We ran r²SCAN on Bi$_{8}$Rh$_{8}$O$_{27}$ in R3m and found that its theoretical density is 9.13 g/cc, its formation energy with respect to competing phases is 5 meV/atom, its energy of cohesion is 4.34 eV per atom and its total density of states (TDOS) at E$_{F}$ is 0.42 per eV per atom.
We ran r²SCAN on Li$_{3}$Mg$_{4}$Al$_{2}$ in P-3m1 and found that its theoretical density is 1.67 g/cc, its formation energy with respect to competing phases is 17 meV/atom, its energy of cohesion is 2.18 eV per atom and its total density of states (TDOS) at E$_{F}$ is 0.20 per eV per atom.
When BaMn$_{2}$V$_{2}$O$_{8}$ in I4$_{1}$/acd is calculated with r²SCAN+U, the theoretical density is 4.60 g/cc and the formation energy with respect to competing phases is -27 meV/atom.
We ran r²SCAN on Ho$_{2}$NiSi$_{3}$ in Fmmm and found that its theoretical density is 7.24 g/cc, its formation energy with respect to competing phases is -20 meV/atom and its total density of states (TDOS) at E$_{F}$ is 0.41 per eV per atom.
In the lab, CaO (Fm-3m) shows a density of 3300 kg/m³ (cubic, 293 K) and a cohesive energy of 5.506 eV per atom (298 K, standard enthalpy of atomisation). We ran r²SCAN on CaO and found that its theoretical density is 3.38 g/cc, its formation energy with respect to competing phases is -965 meV/atom and its energy of cohesion is 5.68 eV per atom.
In experiments on K2WO4 (monoclinic, C2/m), the density is 4.208 g/cm³. We ran r²SCAN on K$_{2}$WO$_{4}$ in I4/mmm and found that its theoretical density is 5.24 g/cc, its formation energy with respect to competing phases is 97 meV/atom and its energy of cohesion is 5.28 eV per atom.
When ErZnAsO in P4/nmm is calculated with r²SCAN+rVV10, the theoretical density is 8.13 g/cc and the formation energy with respect to competing phases is -31 meV/atom.
When ErTaO$_{4}$ in C2/c is calculated with r²SCAN, the theoretical density is 9.53 g/cc and the formation energy with respect to competing phases is -61 meV/atom.